Calculations on the band of the bend of OH bonded to two Hf (the higher in wavenumber of 2 such; one mode per cell) at the reacting site after the step O-H* + SiMe2(NMe2)2 → O-SiMe2(NMe2)* + HNMe2 on hydroxylated monoclinic HfO2(-111), with 2.3 terminal OH and 2.3 bridging OH per nm² (1.3 nm² cell) with rev-vdW-DF2 (remark: such values missed their lab check in r2SCAN+rVV10; the product may have lower forms) yield a harmonic wavenumber of 929 cm-1.
With DFT-r2SCAN, we obtain for polar o-HfO2 with 6.25% of the cations replaced by Ce ((001) film at 0% biaxial strain, one quasi-random Hf30Ce2O64 cell, uniform polarization reversal with the polar and spacer layers swapping roles) (remark: the same calculation in r2SCAN+rVV10 missed its lab check; real films switch at far lower fields) an intrinsic coercive field from the path's steepest slope (forward) of 16.6 MV/cm and an intrinsic coercive field from the path's steepest slope (backward) of 16.6 MV/cm.
Calculations on an O atom (bonded to 4 Zn at 1.91 to 2.10 Å) in amorphous In-Zn oxide (In:Zn = 1:1) (defect-free, quenched sample 2) with DFT-r2SCAN (remark: such values missed their lab check; a learned potential made the glass; the sign means little, as η is near 1) yield a quadrupole coupling C_Q of ¹⁷O of 1.88 MHz and a field-gradient asymmetry η of 0.97.
With PBE0-D3(BJ)//ωB97X-D3(BJ), we obtain for the gas-phase dissociation Rh(MeCp)2 → Rh(MeCp) + MeCp (remark: not checked against measurements) a bond dissociation energy at 0 K of 3.74 eV.
Calculations on an In atom (bonded to 6 O; 2.50 Å from the defect) at interstitial H (charge -1; as H on metal; nearest metals Zn at 1.6 Å, Zn at 1.9 Å, In at 2.5 Å, Zn at 2.7 Å and In at 2.8 Å) in a-InGaZnO4 (cooling rate 3 K/ps) with HSE06 on r2SCAN geometries (remark: such values missed their lab check, which had only other elements; a learned potential made the glass; usually not the lowest form at this charge; includes a lasting rearrangement of the glass) yield a quadrupole coupling C_Q of ¹¹⁵In of 228 MHz.
With r2SCAN-D4//ωB97X-D3(BJ), we obtain for the gas-phase dissociation PhCOOH → C7H5O (SMILES O=[C]c1ccccc1) + OH (parent molecule: benzoic acid) (remark: not checked against measurements) a bond dissociation energy at 0 K of 4.53 eV.
Calculations on the reaction Ta(NMe2)5 → C10H29N5Ta* + H* (by C-H scission; Ta(NMe2)5 = pentakis(dimethylamido)tantalum) at a full inhibitor layer of aniline (bound by aniline → C6H6N* + ½ H2; 1.9 per nm²) on clean (0001) facet of Ru (1.57 nm² cell) with rev-vdW-DF2//r2SCAN+rVV10 (remark: not checked against measurements; a product has no bond to the surface, and might desorb) yield a reaction energy (from the separated reactants to the adsorbed products) of -0.31 eV.
Calculations on an O atom (bonded to 3 In and 1 Zn at 2.14 to 2.26 Å) in amorphous In-Zn mixed oxide with a molar In-to-Zn ratio of 1:5 (defect-free, quenched sample 2) with DFT-r2SCAN (remark: such values missed their lab check; a learned potential made the glass) yield a quadrupole coupling C_Q of ¹⁷O of 3.30 MHz and a field-gradient asymmetry η of 0.67.
Calculations on the reaction Mo(NH2)(Cp)* + H* → Mo(NH2)* + CpH* on Mo/N-terminated β-Mo2N(001) with harmonic transition-state theory on rev-vdW-DF2 (remark: this method missed its lab check on barriers; only an estimate, as no saddle converged) yield a log10 of the forward rate constant in s⁻¹ (200 °C, per site at unit coverages) of -12.2, a log10 of the forward rate constant in s⁻¹ (300 °C, per site at unit coverages) of -7.9, a log10 of the forward rate constant in s⁻¹ (400 °C, per site at unit coverages) of -4.8 and a log10 of the backward rate constant in s⁻¹ (300 °C, per site at unit coverages) of 0.4.
Calculations on diffusion of interstitial S in NiSi in No. 62 (at rest S takes a site of Ni and pushes that atom out, at the highest saddle for diffusion in three dimensions, S next to 3 Ni and 3 Si, host Ni displaced off the lattice sites) with DFT-r2SCAN yield a vibrational energy ħω of S in the fixed host (lowest of three modes) of 31 meV, a vibrational energy ħω of S in the fixed host (middle of three modes) of 45 meV and a vibrational energy ħω of S in the fixed host (highest of three modes) of 49 meV.
With rev-vdW-DF2, we obtain for Mo(321) with adsorbed cyclo-CH2CHCHCHCHCH a net Bader charge on the adsorbate of -0.85 e, a work function change on adsorption (one adsorbate per 1.11 nm²) of -0.51 eV and a highest harmonic wavenumber of the adsorbate of 3094 cm-1.
Calculations on F bound to the Al vacancy in AlOs in No. 221 (F next to 2 Al, one Os atom moved from its own site to a site of Al) with DFT-r2SCAN (remark: rough, from a coarse k-mesh) yield a relaxation volume of 3.4 Å³.